LAK on r²SCAN geometries run on low-density amorphous InGaZnO4 (4.75 g/cm³), Zn atom (bonded to 4 O; 2.69 Å from the defect) at an O vacancy holding one H (charge -1; as H on metal; the missing O was bonded to 2 In and 1 Ga; nearest metals Ga at 1.8 Å, In at 2.2 Å, Zn at 2.7 Å, Ga at 3.0 Å and In at 3.2 Å) (remark: such values missed their lab check; a learned potential made the glass; it may ionize in a larger cell; metals trap two of the electrons, and in HSE06 such forms are almost never as stable as charge +1) finished: ⁶⁷Zn quadrupole coupling C_Q (eQV_zz/h) = -18.1 MHz